Calculated properties

[SevenNet-l3i5 (machine-learned potential)] Zr4Al2CN (P-3m1), neutral Al interstitial, 32-atom cell, from the pure elements: E_form = -0.12 eV
[PET-OMat-S (machine-learned potential)] NbMoSSe3 (P3m1, No. 156), neutral vacancy on the niobium sublattice (V_Nb), relative to the pure elements, supercell of 24 atoms (remark: doubtful: it includes the strain energy of another functional's geometry): E_form = 3.87 eV
[DFT (PBE)] MgO (I4/mmm, No. 139), neutral vacancy on the magnesium sublattice (V_Mg), biaxially strained by -1.2% in the (001) plane, supercell of 32 atoms, magnesium-rich: E_form = 8.21 eV
[PBE+D3] CaSb2 (Cmcm, No. 63), neutral vacancy on the calcium sublattice (V_Ca), 30-atom cell, Ca-rich growth conditions (remark: doubtful): E_form = 2.83 eV